{"formula": "CMn₃NZn", "sg": "P3̄m1", "xc": "r²SCAN with spin–orbit coupling", "magnetic anisotropy constant [MJ/m³]": 0.27, "magnetic anisotropy energy [meV per magnetic atom]": 0.037}